{"formula": "C17H20Br2O", "sg": "P2_1", "xc": "r2SCAN+rVV10", "Br 4p PDOS per atom integrated over occupied states": 5.1, "centre of gravity of the occupied Br 4p states with respect to the top of the valence band [eV]": -2.33}
{"formula": "Y5Sb2P", "sg": "Pnma", "xc": "r2SCAN+rVV10", "P 3p PDOS per atom integrated over occupied states": 3.8, "mean energy of the filled phosphorus 3p states measured from the Fermi level [eV]": -3.42}
{"formula": "Sr3Th3UN8", "sg": "R-3m", "xc": "r²SCAN", "U 5f PDOS per atom integrated over occupied states": 2.6, "centre of gravity of the occupied U 5f states with respect to the top of the valence band [eV]": -1.18, "N 2p PDOS per atom integrated over occupied states": 4.1, "centre of gravity of the occupied N 2p states with respect to the top of the valence band [eV]": -1.59}
{"formula": "Sc2CoRh5B2", "sg": "P4/mbm", "xc": "r²SCAN", "B 2p PDOS per atom integrated over occupied states": 2.5, "mean energy of the filled boron 2p states measured from the Fermi level [eV]": -4.44}